First-principles data

YRu2Si2 in P4/nmm; r2SCAN; total magnetic moment per atom: 0.00 μB/atom
BiHfTaO6 in Pna21, neutral vacancy on the O sublattice; r2SCAN; vacancy-induced change in total magnetic moment: 0.00 μB
Mg2BeTe3 in Cmc21; r²SCAN+rVV10; total magnetic moment per atom: 0.00 μB/atom
NH4CdCl3-type SrHfSe3, (121) slab; r²SCAN+rVV10; surface energy γ: 0.74 J/m^2
Ni4Pd2In2N in I4/mmm, (100) slab, nonmagnetic calculation; r2SCAN; surface energy γ: 1.37 J/m^2
Ta3Re2 in I4/mmm, (105) slab; PBEsol; work function: 4.81 eV
NbGaAlGe in I-4m2, (112) slab; r2SCAN; work function: 4.41 eV
orthorhombic Mo2C; r2SCAN; total magnetic moment per atom: 0.00 μB/atom
Dy2Mg2NiCuBi4 in Pmm2; HSE06+D3 (remark: 4f levels left out); computed band gap: 0.00 eV
La2Ta2O7Br2 in C2/m; r²SCAN, with faces that a learned potential relaxed and DFT didn't; energy of formation of a 5 nm nanocrystal based on surface slabs optimised with an ML potential instead of DFT: -3.052 eV/atom
rocksalt LiF; r²SCAN+rVV10; total magnetic moment per atom: 0.00 μB/atom
SnGe3Te4 in R3m, (21-31) surface; r²SCAN+rVV10; surface energy γ: 0.42 J/m^2
InGaAs2 in I-42d; r²SCAN+rVV10; mass density: 5.52 g/cm^3; energy above the lowest-energy combination of other phases: 8 meV atom⁻¹; cohesive energy per atom: 3.34 eV/atom
RbHf9N10 in P-6m2; r2SCAN; bulk modulus K: 216 GPa
LiBaLaWO6 in P31c; HSE06; formation energy: -2.76 eV/atom
Ti4Os5Ge in C2/m, (010) surface; r2SCAN; work function: 4.76 eV